orthorhombic Ga2PAs [Pca21], (1 1 0)-oriented surface, 9.6 Å film; GLLB-SC; calculated direct band gap 1.175 eV; vs experiment: GaP0.5As0.5 (alloy, F-43m): smallest direct gap = 2.04 eV (polycrystal, 1e+17 carriers per cm³, 300 K, electroreflectance)
monoclinic Cd4ZnSe3STe [C2]; HSE (remark: doubtful: it includes the strain energy of another functional's geometry); enthalpy of mixing ΔH_mix from the Imm2 end members Cd4ZnS4Te and Cd4ZnSe4Te 2.342 meV/atom